Computed values

Ga2AlInO4 in R-3m, 2 + 2 superlattice / SevenNet-l3i5 (machine-learned potential) / V/N 12.9 Å3/atom